DFT results

Al2InGa2As5 (aluminum indium gallium arsenide) (space group Cm), (010) plane strained biaxially by +2.4%, remaining dimensions unchanged
functional: HSE06
average nearest-neighbor distance ⟨dNN⟩: 2.516 Å
shortest bond length from In to its first coordination sphere: 2.630 Å
distance from In to its farthest first-shell neighbor: 2.680 Å

Ti6MoAlC4 (space group P-6m2)
functional: PBEsol
cell volume per atom: 12.3 Å^3/atom

ordered In0.5Ga0.5Se (space group P-1)
functional: PBEsol
bulk modulus B: 22 GPa

MgHgO2 (space group R-3m)
functional: MS0
heat of formation: -1.68 eV per atom

BaMgSi3 (barium magnesium silicide) (space group I-4m2)
functional: HSE06
cell volume per atom: 22.3 Å^3/atom

GaAlBiSb (space group Cc), +3% shear strain between [001] and [010]
functional: HSE06
calculated band gap Eg: 0.33 eV

K4SeSO6 (space group P3m1)
functional: LDA
calculated band gap Eg: 4.14 eV

ordered Sn0.25Ge0.625Si0.125 (space group P3m1), +1.5% strain applied along the [0001] axis
functional: GFN1-xTB (tight binding)
E_strain: 1.762 meV per atom
tension-positive uniaxial stress: 1.382 GPa

GeHfO3 (space group P21/m)
functional: PBEsol
calculated Eg (direct): 2.500 eV

SSc3Se (space group P2/m)
functional: LDA
heat of formation: -1.58 eV per atom

AgC2N3 (space group Cmcm)
functional: r²SCAN+D3(BJ)
remark: without LO-TO splitting
top zone-centre optical mode: 2397 cm^-1

Nb4Au3 intermetallic (space group P6/mmm)
functional: r²SCAN
lowest Γ-point phonon frequency excluding acoustic modes (imaginary reported as negative): 22.00 cm^-1

Ca2Se4TeZn3 (space group Imm2)
functional: r²SCAN
cell volume per atom: 28.4 Å^3/atom

Ir2Au intermetallic (space group Fd-3m)
functional: r²SCAN-L
magnetic moment per atom: 0.41 μ_B/atom

TiFe2Co2Au intermetallic (space group Imm2), (001) plane strained biaxially by +2%, remaining dimensions unchanged
functional: CHGNet 0.3.0 (machine-learned potential)
remark: without LO-TO splitting
top zone-centre optical mode: 226 cm^-1

Li2TlGaTe4 (lithium thallium gallium telluride) (space group I-4)
functional: PBEsol
C13: 23.00 GPa
C33: 38.60 GPa
C44: 14.91 GPa
νH: 0.325
polycrystalline longitudinal elastic wave velocity vl: 2.760 km/s
shear sound speed (polycrystalline): 1.406 km/s

Zr8Fe3Ni intermetallic (space group P422)
functional: PBEsol
bulk modulus B: 128 GPa

As3PSe6 (space group Pm)
functional: rVV10
remark: without LO-TO splitting
top zone-centre optical mode: 310 cm^-1

pyrochlore Lu2O7V2, +2.4% strain applied along the [110] axis
functional: r²SCAN
cell volume per atom: 11.1 Å^3/atom

Sc2TiO (space group P63/mmc), on the lattice of Sc2ZrO
functional: LDA
electronic density of states near the Fermi level (within about 0.2 eV): 1.002 states/eV per atom

Ag2ZnO2 (silver zinc oxide) (space group Ibam)
functional: evGW0@r²SCAN
calculated band gap Eg: 1.92 eV

K2Te (potassium telluride) (space group Fm-3m), +1.5% strain applied along the [001] axis
functional: MN12-SX
calculated band gap Eg: 2.18 eV

AgCdGeNaSe4 (space group I-4), +0.5% strain applied along the [100] axis
functional: LDA
calculated Eg (direct): 0.671 eV

Ga3AlPAs3 (space group R3m)
functional: PET-OMAD-S (machine-learned potential)
cell volume per atom: 22.1 Å^3/atom